First-principles data

Zr₆NiSn₂ (space group P6̄2m, No. 189)
functional: DFT-r2SCAN
Zr 4d contribution to N(EF) in states per eV per Zr atom: 0.96
Ni 3d contribution to N(EF) in states per eV per Ni atom: 0.39
Sn 5s contribution to N(EF) in states per eV per Sn atom: 0.010
Sn 5p contribution to N(EF) in states per eV per Sn atom: 0.23

Zr₅CoRu₄ (space group P4/mmm, No. 123)
functional: DFT-r2SCAN
Zr 4d contribution to N(EF) in states per eV per Zr atom: 0.36
Co 3d contribution to N(EF) in states per eV per Co atom: 0.25
Ru 4d contribution to N(EF) in states per eV per Ru atom: 0.18

MgPd₃Ag₂ (space group Cmmm, No. 65)
functional: DFT-r2SCAN
Pd 4d contribution to N(EF) in states per eV per Pd atom: 0.12
Ag 4d contribution to N(EF) in states per eV per Ag atom: 0.047

Y₂CoSi₃ (space group Fmmm, No. 69)
functional: DFT-r2SCAN
Y 4d contribution to N(EF) in states per eV per Y atom: 0.40
Co 3d contribution to N(EF) in states per eV per Co atom: 0.72
Si 3p contribution to N(EF) in states per eV per Si atom: 0.13

Ti₆PtTe₂ (space group P6̄2m, No. 189)
functional: DFT-r2SCAN
Ti 3d contribution to N(EF) in states per eV per Ti atom: 0.81
Pt 5d contribution to N(EF) in states per eV per Pt atom: 0.15
Te 5s contribution to N(EF) in states per eV per Te atom: 0.005
Te 5p contribution to N(EF) in states per eV per Te atom: 0.028

Sc4Ag3Sn (space group P4/mmm)
functional: DFT-r2SCAN
Sc 3d contribution to N(EF) in states per eV per Sc atom: 1.14
Ag 4d contribution to N(EF) in states per eV per Ag atom: 0.076
Sn 5s contribution to N(EF) in states per eV per Sn atom: 0.014
Sn 5p contribution to N(EF) in states per eV per Sn atom: 0.18

Ba₆NiPt₂ (space group C2/m, No. 12)
functional: r²SCAN+rVV10
Ba 5d contribution to N(EF) in states per eV per Ba atom: 0.45
Ni 3d contribution to N(EF) in states per eV per Ni atom: 0.075
Pt 5d contribution to N(EF) in states per eV per Pt atom: 0.028

VCrMn₂ (space group P4/mmm, No. 123)
functional: DFT-r2SCAN
V 3d contribution to N(EF) in states per eV per V atom: 0.25
Cr 3d contribution to N(EF) in states per eV per Cr atom: 0.43
Mn 3d contribution to N(EF) in states per eV per Mn atom: 0.14

K₃Mn₄F₁₂ (space group Im3̄m, No. 229)
functional: r²SCAN+U
Mn 3d contribution to N(EF) in states per eV per Mn atom: 0.44
F 2p contribution to N(EF) in states per eV per F atom: 0.088

ordered Hf₀.₂₅Zr₀.₇₅Co₂ (space group R3m, No. 160)
functional: DFT-r2SCAN
Hf 5d contribution to N(EF) in states per eV per Hf atom: 0.52
Zr 4d contribution to N(EF) in states per eV per Zr atom: 0.62
Co 3d contribution to N(EF) in states per eV per Co atom: 0.39

La₄Co₃Al₁₆ (space group P4/mmm, No. 123)
functional: DFT-r2SCAN
La 5d contribution to N(EF) in states per eV per La atom: 0.26
La 4f contribution to N(EF) in states per eV per La atom: 0.054
Co 3d contribution to N(EF) in states per eV per Co atom: 0.37
Al 3p contribution to N(EF) in states per eV per Al atom: 0.14

Zr5Si2As2 (space group Cmce)
functional: DFT-r2SCAN
Zr 4d contribution to N(EF) in states per eV per Zr atom: 0.47
Si 3p contribution to N(EF) in states per eV per Si atom: 0.063
As 4s contribution to N(EF) in states per eV per As atom: 0.004
As 4p contribution to N(EF) in states per eV per As atom: 0.062

BaCa2Au4 (space group Immm)
functional: DFT-r2SCAN
Ba 5d contribution to N(EF) in states per eV per Ba atom: 0.54
Ca 3d contribution to N(EF) in states per eV per Ca atom: 0.30
Au 5d contribution to N(EF) in states per eV per Au atom: 0.033

Mn₂Rh₅GeB₂ (space group P4/mbm, No. 127)
functional: DFT-r2SCAN
Mn 3d contribution to N(EF) in states per eV per Mn atom: 0.069
Rh 4d contribution to N(EF) in states per eV per Rh atom: 0.28
Ge 4s contribution to N(EF) in states per eV per Ge atom: 0.002
Ge 4p contribution to N(EF) in states per eV per Ge atom: 0.082
B 2p contribution to N(EF) in states per eV per B atom: 0.071

V₆MoGe (space group Cmmm, No. 65)
functional: DFT-r2SCAN
V 3d contribution to N(EF) in states per eV per V atom: 0.92
Mo 4d contribution to N(EF) in states per eV per Mo atom: 0.23
Ge 4s contribution to N(EF) in states per eV per Ge atom: 0.033
Ge 4p contribution to N(EF) in states per eV per Ge atom: 0.14

FeNbSe₃ (space group P2₁/m, No. 11)
functional: r²SCAN+rVV10
Fe 3d contribution to N(EF) in states per eV per Fe atom: 0.22
Nb 4d contribution to N(EF) in states per eV per Nb atom: 0.20
Se 4p contribution to N(EF) in states per eV per Se atom: 0.097

W2NI8 (space group P-1)
functional: r²SCAN+U+rVV10
W 5d contribution to N(EF) in states per eV per W atom: 0.21
N 2p contribution to N(EF) in states per eV per N atom: 0.025
I 5p contribution to N(EF) in states per eV per I atom: 0.26

CrCoP₂ (space group Pmc2₁, No. 26)
functional: DFT-r2SCAN
Cr 3d contribution to N(EF) in states per eV per Cr atom: 0.65
Co 3d contribution to N(EF) in states per eV per Co atom: 0.52
P 3p contribution to N(EF) in states per eV per P atom: 0.094

ScPd5Cu2 (space group Pbam)
functional: DFT-r2SCAN
Sc 3d contribution to N(EF) in states per eV per Sc atom: 0.17
Pd 4d contribution to N(EF) in states per eV per Pd atom: 0.18
Cu 3d contribution to N(EF) in states per eV per Cu atom: 0.074

Y₃NbPt₁₂ (space group P4/mmm, No. 123)
functional: DFT-r2SCAN
Y 4d contribution to N(EF) in states per eV per Y atom: 0.13
Nb 4d contribution to N(EF) in states per eV per Nb atom: 0.21
Pt 5d contribution to N(EF) in states per eV per Pt atom: 0.46

Zn₂Ni₉O₁₃ (space group C2/m, No. 12)
functional: r²SCAN+U
Zn 3d contribution to N(EF) in states per eV per Zn atom: 0.12
Ni 3d contribution to N(EF) in states per eV per Ni atom: 0.12
O 2p contribution to N(EF) in states per eV per O atom: 0.22

VMn3Ir12 (space group P4/mmm)
functional: DFT-r2SCAN
V 3d contribution to N(EF) in states per eV per V atom: 0.68
Mn 3d contribution to N(EF) in states per eV per Mn atom: 0.55
Ir 5d contribution to N(EF) in states per eV per Ir atom: 0.82

Ba₂Au₇As (space group P4̄m2, No. 115)
functional: DFT-r2SCAN
Ba 5d contribution to N(EF) in states per eV per Ba atom: 0.26
Au 5d contribution to N(EF) in states per eV per Au atom: 0.071
As 4s contribution to N(EF) in states per eV per As atom: 0.030
As 4p contribution to N(EF) in states per eV per As atom: 0.56

Ru₂MoSi (space group P4/mmm, No. 123)
functional: DFT-r2SCAN
Ru 4d contribution to N(EF) in states per eV per Ru atom: 0.51
Mo 4d contribution to N(EF) in states per eV per Mo atom: 0.76
Si 3p contribution to N(EF) in states per eV per Si atom: 0.10

Gd₂CCl (space group R3̄m, No. 166)
functional: DFT-r2SCAN
Gd 5d contribution to N(EF) in states per eV per Gd atom: 0.42
Gd 4f contribution to N(EF) in states per eV per Gd atom: 0.019
C 2p contribution to N(EF) in states per eV per C atom: 0.035
Cl 3p contribution to N(EF) in states per eV per Cl atom: 0.018

La₃Pd₈Ga₃ (space group C2/m, No. 12)
functional: DFT-r2SCAN
La 5d contribution to N(EF) in states per eV per La atom: 0.52
La 4f contribution to N(EF) in states per eV per La atom: 0.065
Pd 4d contribution to N(EF) in states per eV per Pd atom: 0.16
Ga 4s contribution to N(EF) in states per eV per Ga atom: 0.063
Ga 4p contribution to N(EF) in states per eV per Ga atom: 0.45

ZrNiSi₂ (space group Cmcm, No. 63)
functional: DFT-r2SCAN
Zr 4d contribution to N(EF) in states per eV per Zr atom: 0.45
Ni 3d contribution to N(EF) in states per eV per Ni atom: 0.094
Si 3p contribution to N(EF) in states per eV per Si atom: 0.062

La3Rh4Bi2Sb2 (space group P-3m1)
functional: DFT-r2SCAN
Sb 5p contribution to N(EF) in states per eV per Sb atom: 0.32

ZrMnAs (space group I4/mmm, No. 139)
functional: DFT-r2SCAN
Zr 4d contribution to N(EF) in states per eV per Zr atom: 0.63
Mn 3d contribution to N(EF) in states per eV per Mn atom: 0.50
As 4s contribution to N(EF) in states per eV per As atom: 0.008
As 4p contribution to N(EF) in states per eV per As atom: 0.076

Y4Pt3 (space group R-3)
functional: DFT-r2SCAN
Y 4d contribution to N(EF) in states per eV per Y atom: 0.73
Pt 5d contribution to N(EF) in states per eV per Pt atom: 0.11

Mn2Zn6Ga (space group Fmmm)
functional: DFT-r2SCAN
Mn 3d contribution to N(EF) in states per eV per Mn atom: 0.71
Zn 3d contribution to N(EF) in states per eV per Zn atom: 0.008
Ga 4s contribution to N(EF) in states per eV per Ga atom: 0.053
Ga 4p contribution to N(EF) in states per eV per Ga atom: 0.28

TbCuAl (space group P6̄2m, No. 189)
functional: DFT-r2SCAN
Tb 5d contribution to N(EF) in states per eV per Tb atom: 0.93
Cu 3d contribution to N(EF) in states per eV per Cu atom: 0.097
Al 3p contribution to N(EF) in states per eV per Al atom: 0.54